Computed values

[HSE06] Mg-Y-Ru compound Mg3Y4Ru2 [P2/m], (110) facet, 10.2 Å film: workfunction = 3.12 eV
[LDA] Au-Cu compound Au13Cu2 [P-1], Zn replacing Au (site 6 of 7), 1 in 26: average DOS within approximately ±0.4 eV of the Fermi level = 0.279 states/eV per atom